{"formula": "Si2GeO6", "sg": "C222", "xc": "DFT (r2SCAN)", "remark": "doubtful: the cell and its end members may not have kept one structure", "mixing enthalpy with respect to P6222 SiO2 and P6222 GeO2 [meV per atom]": 3.655}